DFT results

Q: What does scalar-relativistic r²SCAN give for an isolated pair of neutral In and Os atoms (lowest electronic state found, the interaction energy over the bare nuclei's repulsion) (remark: not checked against measurements; lacks spin-orbit coupling, which matters here)?
A: The screening function Φ(R = 1.8 Å) is 0.000248, the screening function Φ(R = 2 Å) is 5.32e-05, the screening function Φ(R = 2.2 Å) is -5.12e-05 and the screening function Φ(R = 2.4 Å) is -0.000106.

Task: estimate the HSE06-D3(BJ)//r²SCAN+rVV10 result for the reaction In* + F* + SiH4(g) → InH* + SiH3F(g) at a top In atom (originally bonded to 6 F) on InF3(01-12) slab (1.17 nm² cell) (remark: not checked against measurements; a state may be metastable).
Answer: reaction energy of the ligand uptake step 0.09 eV

Task: estimate the r2SCAN meta-GGA result for an O atom (bonded to 2 Ga and 1 Zn; 2.07 Å from the defect) at interstitial H (charge +1; as a hydroxyl; nearest metals Ga at 2.3 Å, Zn at 2.4 Å, Zn at 2.7 Å, Zn at 2.7 Å and Ga at 3.2 Å) in amorphous In-Ga-Zn oxide (In:Ga:Zn = 1:3:2) (remark: such values missed their lab check; a learned potential made the glass).
Answer: oxygen-17 quadrupolar coupling C_Q 5.34 MHz and quadrupolar asymmetry parameter ηQ 0.70

Q: What does LAK on r²SCAN geometries give for an O atom (bonded to 2 Ga and 2 Zn at 1.89 to 2.17 Å) in amorphous InGaZnO_x (In/Ga/Zn molar ratio 1/3/6) (defect-free, quenched sample 2) (remark: such values missed their lab check; a learned potential made the glass)?
A: The oxygen-17 quadrupolar coupling C_Q is -2.32 MHz.

Q: What does HSE06 ΔSCF on r²SCAN+rVV10 geometries give for a C atom (in C7H18NSi, which has no bond to the surface; bonded to 2 H, N and C; one of 2 alike) of reacted trimethyl(pyrrolidino)silane (turned into C7H18NSi (with H from the slab, with no bond to the surface)) on amorphous SiO2 with a surface OH density of 4.1 nm⁻² (coverage 0.69 per nm²) (remark: its lab check passed, but had no case like this; one small patch, and a learned potential made the glass; the surface is metastable, as it has a lower form; other products may be lower)?
A: The C 1s XPS binding energy referred to the vacuum level of the surface before adsorption and calibrated to a single measured peak is 291.78 eV.

Task: estimate the LAK on r²SCAN geometries result for a Ga atom (bonded to 4 O; 3.65 Å from the defect) at interstitial H (charge +1; as a hydroxyl; nearest metals In at 2.7 Å, Zn at 2.8 Å, In at 2.8 Å, In at 3.1 Å and In at 3.1 Å) in a-InGaZnO4 obtained at a quenching rate of 270 K ps⁻¹ (remark: such values missed their lab check; a learned potential made the glass; includes a lasting rearrangement of the glass).
Answer: ⁷¹Ga quadrupolar coupling constant C_Q 17.2 MHz

Q: What does optB88-vdW//rev-vdW-DF2 give for the reaction CpH* → (Cp)* + H* on Sc/Si-terminated ScSi(010) (axes c < a < b) (remark: the same calculation in rev-vdW-DF2 missed its lab check)?
A: The forward barrier Ea,fwd, referenced to the adsorbed reactant is 0.25 eV and the transition-state energy relative to the gas-phase reactant is -1.23 eV.

Task: estimate the r2SCAN meta-GGA result for wurtzite-type AlN with lutetium substituted on 16.7% of the cation sites ((0001) film at +2% biaxial strain, one quasi-random Al40Lu8N48 cell, single domain) (remark: not checked against measurements).
Answer: piezoelectric stress constant e33 2.27 C m⁻², piezoelectric stress constant e31 -0.59 C m⁻², piezoelectric stress constant e15 -0.16 C m⁻² and effective e31 of a clamped film -1.63 C m⁻²

Task: estimate the HSE06 (relaxed in HSE06) result for N on O's site in amorphous In-Ga-Zn oxide (In:Ga:Zn = 3:2:1) (at an O site originally bonded to Ga at 1.98 Å, Ga at 2.11 Å, In at 2.12 Å, In at 2.19 Å) (remark: a learned potential made the glass; not checked against measurements, and a related check on crystals missed; one site in one model).
Answer: donor ionization energy (+/0) 1.14 eV, Ec − ε(0/-) 1.09 eV, ε(+/-) − Ev 1.38 eV, ε(+/0) − Ev 1.36 eV and acceptor ionization energy (0/-) 1.41 eV

Q: What does ωB97M-V//PBE0-D3(BJ) give for the gas-phase reaction Ga(iPr)3 → Ga(iPr)2 + iPr (remark: not checked against measurements)?
A: The bond dissociation energy at 298 K (as an enthalpy) is 270.8 kJ mol⁻¹, the reaction Gibbs energy, ΔrG, at T = 298 K and p = 1 bar is 210 kJ mol⁻¹, the reaction Gibbs energy, ΔrG, at T = 500 K and p = 1 bar is 167 kJ mol⁻¹ and the reaction Gibbs energy, ΔrG, at T = 700 K and p = 1 bar is 124 kJ mol⁻¹.

Task: estimate the PBE0-D3(BJ)//ωB97X-D3(BJ) result for the gas-phase ion-pair formation e⁻ + In(C5Me5)Me → InMe⁺ + C5Me5⁻ + e⁻ (remark: not checked against measurements).
Answer: thermochemical threshold Eth(0 K) 7.04 eV

Q: What does rev-vdW-DF2//r²SCAN+rVV10 give for the reaction Mo(C6H6)2 → Mo(C6H6)* + C6H6* on bare Co(0001) (0.84 nm² cell) (remark: r2SCAN+rVV10 missed its lab check on barriers; a higher saddle may lie on the way; a structure isn't fully relaxed; crowded by its periodic images; the saddle covers only part of the step)?
A: The transition-state energy referenced to the reactants at infinite separation is -1.12 eV.